Computed values

Calculations on Co4Mn3V [I4/mmm] with r²SCAN yield a density of states at the Fermi level of 0.20 per eV per atom. With r²SCAN, we obtain for AgAlO4Zn2 [I-42m] a silver 4d occupation number per atom of 9.9, an Ag 4d-band center vs. VBM (occupied states) of -1.89 eV, a zinc 3d occupation number per atom of 9.9, a Zn 3d-band center vs. VBM (occupied states) of -5.27 eV, an aluminum 3p occupation number per atom of 0.8 and an Al 3p-band center vs. VBM (occupied states) of -4.66 eV. With r²SCAN, we obtain for BBiO3 [Pna21] a first-neighbor distance r(B–O) of 1.36 angstrom and a first-neighbor distance r(Bi–O) of 2.21 angstrom. Calculations on HfInMnTi [P4mm] with r²SCAN yield a magnetic moment at the Hf site of -0.36 Bohr magnetons, a magnetic moment at the Ti site of -0.95 Bohr magnetons and a magnetic moment at the Mn site of 2.69 Bohr magnetons. With r²SCAN, we obtain for Ca2O6RuTi [P21/c] an incompressibility K of 191 GPa. Calculations on Ge4Pd3RhSr2 [P-4m2] with r²SCAN yield an elastic constant C11 of 137 GPa, an elastic constant C12 of 53.7 GPa, an elastic constant C13 of 84.6 GPa, an elastic constant C33 of 132 GPa, an elastic constant C44 of 48.0 GPa and an elastic constant C66 of 10.3 GPa. Calculations on C2FeO6Zn [P-1] with r²SCAN+U yield a valence-band separation E_v1 − E_v2 within the VBM spin channel of 0.84 eV. With r²SCAN+rVV10, we obtain for MnMo6Te6 [C2/m] a saturation magnetic polarisation J_s of 0.17 T and a spin polarization at E_F of -54 %. Calculations on MoV4 [R-3m] with r²SCAN yield a bulk resistivity times mean free path along the axis where the product is largest of 9.46 ×10⁻¹⁶ Ω m². With r²SCAN, we obtain for LaMg8Al4 [I4/mmm] a mean La Bader volume of 28.0 Å³, a mean Mg Bader volume of 9.7 Å³ and a mean Al Bader volume of 41.2 Å³. Calculations on BaInMg2Rh [P4/mmm] with r²SCAN yield an absolute value of eQV_zz/h at the magnesium nucleus of 16.9 MHz, a highest pure quadrupole resonance frequency of magnesium of 5.03 MHz, a main component V_zz of the EFG tensor at Rh of -2.85 ×10²¹ V/m², an electric field gradient asymmetry η at the rhodium nucleus of 0.00, a main component V_zz of the EFG tensor at In of -28.4 ×10²¹ V/m² and an electric field gradient asymmetry η at the indium nucleus of 0.00. Calculations on Ni2RhTe4 [P-1] with r²SCAN yield an optical absorption per unit volume of a small spherical particle in water between 400 and 700 nm of 17 μm²/μm³ and an optical absorption per unit volume of a small spherical particle in water between 700 and 1350 nm of 5.7 μm²/μm³.